DFT results

Q: What does PBEsol + spin-orbit coupling give for tetragonal PtSi (space group I4/mcm, tetragonal)?
A: The maximum phonon energy is 57 meV.

Q: What does r2SCAN + spin-orbit coupling give for AgBi3S5 (space group C2/m) (remark: The undoped crystal's own electrons and holes change the coefficient by 10 μV/K or more up to 10¹⁹ per cm³ at 600 K and up to 10²⁰ at 900 K, and the second set's often at heavier doping and lower temperature too. Those values, of which some even have their sign reversed, hang on the gap, and on giving electrons and holes the same relaxation time. r2SCAN usually makes a gap too narrow. HSE06 gives these bands a gap of 0.64 eV)?
A: The Seebeck coeff. (intrinsic, 3rd most conductive direction, 300 K) is 133 uV/K, the Seebeck coeff. (intrinsic, 3rd most conductive direction, 600 K) is 100 uV/K and the Seebeck coeff. (intrinsic, 3rd most conductive direction, 900 K) is 95 uV/K.

Q: What does r2SCAN + spin-orbit coupling give for holes in orthorhombic CaInBr3 (space group Cmcm, orthorhombic)?
A: The 900 K Seebeck coefficient when doped to 1e+18 carriers per cubic centimeter is 711 uV/K, the 900 K Seebeck coefficient when doped to 1e+19 carriers per cubic centimeter is 513 uV/K, the 900 K Seebeck coefficient when doped to 1e+20 carriers per cubic centimeter is 318 uV/K and the 900 K Seebeck coefficient when doped to 1e+21 carriers per cubic centimeter is 141 uV/K.

Task: estimate the r²SCAN result for orthorhombic CuCoGeS4 (space group Imma, orthorhombic).
Answer: largest phonon frequency in the Brillouin zone 418 cm⁻¹, average phonon frequency ⟨ω⟩ 253 cm⁻¹, Debye temperature from the first moment of the phonon density of states 486 K, maximum phonon gap width Δω_max 0 cm⁻¹, E_ZPE 47.1 meV per atom and isochoric specific heat capacity (298 K) 0.471 kJ/(kg K)

Task: estimate the r2SCAN + spin-orbit coupling result for electrons in C2H5KN3O3PS2 (space group P-1) (remark: The electrons are so heavy that they may hop rather than move in bands, which the calculation assumes).
Answer: 600 K Seebeck coefficient when doped to 1e+18 carriers per cubic centimeter -732 uV/K, 600 K Seebeck coefficient when doped to 1e+19 carriers per cubic centimeter -534 uV/K, 600 K Seebeck coefficient when doped to 1e+20 carriers per cubic centimeter -335 uV/K and 600 K Seebeck coefficient when doped to 1e+21 carriers per cubic centimeter -134 uV/K

Task: estimate the r2SCAN + spin-orbit coupling result for electrons in 1T-ZrTe2 (space group P-3m1, trigonal) (remark: The undoped crystal's own electrons and holes change the coefficient by 10 μV/K or more up to 10²¹ per cm³ at 300 K, up to 10²¹ at 600 K and up to 10²¹ at 900 K, and the second set's often at heavier doping and lower temperature too. Those values hang on the overlap, and on giving electrons and holes the same relaxation time. r2SCAN can close a real gap. HSE06 gives these bands no gap).
Answer: 600 K Seebeck coefficient when doped to 1e+18 carriers per cubic centimeter -29 uV/K, 600 K Seebeck coefficient when doped to 1e+19 carriers per cubic centimeter -30 uV/K, 600 K Seebeck coefficient when doped to 1e+20 carriers per cubic centimeter -32 uV/K and 600 K Seebeck coefficient when doped to 1e+21 carriers per cubic centimeter -41 uV/K

Task: estimate the r²SCAN result for tetragonal EuRu2Si2 (space group I4/mmm, tetragonal).
Answer: average on-site force constant of Eu 86 N/m, average on-site force constant of Ru 257 N/m and average on-site force constant of Si 195 N/m

Q: What does HSE06 + spin-orbit coupling give for hexagonal Na6WP4 (space group P63mc, hexagonal)?
A: The thermoelectric power of the undoped crystal at 900 K is -76 uV/K.